DFT-HSE06 predicts that a Mo interstitial in monoclinic HfO₂ [P2₁/c] (charge -3, spin 1/2, about C1 symmetry, nucleus: Mo with 4 O at 2.10 to 2.23 Å and 6 Hf at 2.55 to 2.75 Å, part of the defect and with the most spin) (remark: transition-metal guests' couplings missed their lab check; this charge is never the stable one; the orbital term is left out, and may be large) has an isotropic ⁹⁵Mo hyperfine coupling a of -170 MHz and an axial ⁹⁵Mo hyperfine coupling b (A∥ = a + 2b) of -18.6 MHz.